Formula, Symmetry, Method, Bulk modulus [GPa]
In3Ga2Al2P7, #119, PBEsol, 77
Y2InCu3, #99, PBEsol, 81
Y6SnGeC2, #225, HSE06, 88
Rh2ZnAl, P4/mmm, HSE06, 201